Task: estimate the r2SCAN result for SnSiN2 (space group Cmce).
Answer: net magnetization 0.00 Bohr magnetons per atom

In experiments on LiF (Fm-3m), the refractive index is 1.3915 (single crystal, at 589 nm, 293 K).
Q: What does r2SCAN, of the electrons alone, at long wavelengths give for LiF (lithium fluoride) (space group P4_2/mnm)?
A: The refraction index is 1.341 and the linear birefringence is 0.002.

Task: estimate the PBEsol result for Nb2CAs MAX phase.
Answer: maximum-to-minimum directional resistivity ratio 1.32, electron-phonon resistivity at room temperature along the direction of highest conductivity 14.41 μΩ·cm and 300 K nanowire resistivity for a square cross section 8 nm on a side 26.0 μΩ·cm

Q: What does a calculation of effective masses (r2SCAN on HSE06's structure, without spin-orbit coupling) give for PbGa2O4 (space group Ama2)?
A: The mean hole effective mass m_h* is 2.78 mₑ, the m*_DOS,e is 2.59 mₑ, the m*_e along the lightest axis is 0.76 mₑ, the maximum directional electron effective mass is 3.64 mₑ, the CB to CB+1 separation ΔE at the CBM k-point is 1.37 eV and the m*_DOS,h is 7.16 mₑ.